Task: estimate the transition-state theory on HSE06-D3(BJ)//r2SCAN+rVV10 with a CCSD(T) cluster correction result for the reaction Ga(CH3)3(g) + H* → Ga(CH3)2* + CH4(g) (exchange with a surface group; the two bonds swap partners) at a surface Ge atom next to Si on H-passivated Si(001)-2×1 (A_cell = 2.36 nm²) (remark: not checked against measurements).
Answer: log10 of the first-order rate constant in s⁻¹ for barrier crossing from the adsorbed state at 800 °C 7.0 and log10 of the first-order rate constant in s⁻¹ for barrier crossing from the adsorbed state at 1000 °C 7.8

Q: What does r2SCAN+rVV10 give for layered hexagonal (held flat) AlN with Mg on 25% of the cation sites and Zr on 25% of the cation sites, with the dopants confined to every second basal plane (unstrained Al24Mg12Zr12N48 supercell) (remark: not checked against measurements)?
A: The unit-cell dimension a is 3.497 Å and the unit-cell edge c is 4.387 Å.

Task: estimate the result of a mean-field microkinetic model on r2SCAN+rVV10//rev-vdW-DF2 (worse than guessing on published processes) for thermal ALD of HfN on Hf/N-terminated HfN(100) from HfCpCl3, then NH3 (doses: 10 Pa for 2 s then 100 Pa for 10 s, with 5 s purges) (remark: this model missed its lab check; the model lacks some of a nitride's states, so a lack of growth may be false; growth from the precursor alone may be false; the model has no sink for the precursor's carbon, so any that stays limits growth; saturation is unsure, as dense layers rebuild the surface; no growth of HfN; that may be false, as this functional puts deposition too far uphill).
Answer: net growth per cycle of hafnium at a deposition temperature of 100 °C 0.00 atoms/nm², net growth per cycle of nitrogen at a deposition temperature of 100 °C 0.00 atoms/nm², net growth per cycle of hafnium at a deposition temperature of 200 °C 0.00 atoms/nm² and net growth per cycle of nitrogen at a deposition temperature of 200 °C 0.00 atoms/nm²

Q: What does HSE06 give for Pd_i in rhombohedral Bi2Se3 (using elemental reference phases for the atomic chemical potentials) (remark: a lower state may be missing; a hybrid suits this metal reservoir poorly; not checked against measurements)?
A: The formation energy (E_F = E_g/2) is 0.16 eV, the most stable charge state with the Fermi level at midgap is 1 e, the formation energy E_f of the defect with charge +3 for a Fermi level at the top of the valence band is -0.48 eV, the formation energy E_f of the defect with charge +2 for a Fermi level at the top of the valence band is -0.46 eV, the formation energy E_f of the defect with charge +1 for a Fermi level at the top of the valence band is -0.26 eV and the formation energy E_f of the defect with charge 0 for a Fermi level at the top of the valence band is 0.23 eV.

Task: estimate the HSE06 on r2SCAN geometries result for an O atom (bonded to 3 Ga at 1.85 to 1.97 Å) in amorphous Ga2O3 (defect-free, quenched sample 5) (remark: such values missed their lab check; a learned potential made the glass).
Answer: oxygen-17 quadrupolar coupling C_Q 5.22 MHz

Task: estimate the r2SCAN result for an O atom (neighbours Ga at 1.83 Å (which has 4 O), In at 2.10 Å (5 O), In at 2.26 Å (5 O)) in In-Ga-O in the amorphous phase (In:Ga at. ratio 1:2) (pristine, quenched model 4) (remark: not checked against measurements; a learned potential made the glass).
Answer: O 1s binding energy shift in the initial-state approximation, relative to the O mean in the pristine film 0.24 eV

Task: estimate the harmonic transition-state theory on optB88-vdW//rev-vdW-DF2 result for the reaction AlH2(N(CH3)3)* → AlH2* + N(CH3)3* on Al/Cu-terminated θ-CuAl2(101) (remark: the same calculation in rev-vdW-DF2 missed its lab check on barriers).
Answer: log10(k_1/s⁻¹), forward step, T = 200 °C 7.4, log10(k_1/s⁻¹), forward step, T = 300 °C 8.5, log10(k_1/s⁻¹), forward step, T = 400 °C 9.4 and log10 k_b (s⁻¹ per site, unit coverages) at 300 °C 8.7

Q: What does r2SCAN-D4/SMD//B3LYP-D4 give for the aqueous cleavage of the Si-C bond of Si(OH)2F-CH2SiH3 (a cluster model of SiC or SiCO) by OH⁻ with N(CH3)4⁺ (3 further explicit waters, etchant at 1 mol/L, its parts already together, associative path) (remark: this method missed its lab check)?
A: The overall free-energy barrier ΔG‡ (25 °C, largest climb from the reactants or any earlier minimum) is 115.2 kJ mol⁻¹ and the log₁₀(k_TST/s⁻¹) per bond (25 °C, [preassociated etchant] = 1 M) is -7.4.

Q: What does HSE06 ΔSCF on r2SCAN+rVV10 geometries give for a surface O atom (bonded to 3 Zr, and to Hf of the adsorbate; 0.8 Å below the adsorbate-free surface's top heavy atom) beside intact adsorbed Hf(NMe2)4 on hydroxylated m-ZrO2(-111) at a bridging OH coverage of 4.5 nm⁻² (areal coverage of 0.75 per square nanometer) (remark: its lab check passed, but had no case like this; a bond of the surface opens)?
A: The E_B(O 1s) (adsorbate-free surface E_vac = 0, calibrated to one experimental line) is 534.65 eV and the binding energy offset of the oxygen 1s photoemission peak from the substrate's own peak is 0.01 eV.

Task: estimate the HSE06 result for the Y_Hf–V_O complex in ordered Hf0.5Zr0.5O2 [Pc] (alloy with ordered site occupancies, energetically preferred defect structure taken separately for each charge) (remark: not checked against measurements).
Answer: trace of the relaxation volume tensor for q = +1, E_F at the VBM 5.4 Å^3, trace of the relaxation volume tensor for q = +1, E_F at the CBM 7.1 Å^3, formation energy shift per percent of tensile biaxial (001) strain, q = +1, at E_F = E_V -54 meV/% and slope of defect formation energy vs. tensile strain, uniaxial stress along [100], charge +1, Fermi level at the valence band edge -32 meV/%

Task: estimate the r2SCAN+rVV10//rev-vdW-DF2 result for the surface reaction CH3OH* → CH3O* + H* over Ru(10-15) in the presence of 1.8 adsorbed acac groups per nm² (1.69 nm² cell, acac: acetylacetonate) (remark: not checked against measurements).
Answer: ΔE_r (each adsorbed species calculated separately) -0.65 eV

Task: estimate the r2SCAN molecular dynamics result for one impact of a neutral 75 eV Ar atom on bare (110) face of Mo (perpendicular impact on a slab at 0 K, lateral offsets of 0.87 Å from an uppermost Mo and 0.84 Å from Mo lying 2.1 Å below the top, depth positive below the highest host atom) (remark: one trajectory, not a mean).
Answer: E_k(slab) after 0.7 fs 0.00 eV, E_k(slab) after 4.1 fs 0.00 eV, E_k(slab) after 7.5 fs 0.00 eV, E_k(slab) after 10.9 fs 0.00 eV, E_k(slab) after 14.4 fs 0.08 eV and E_k(slab) after 18.4 fs 4.86 eV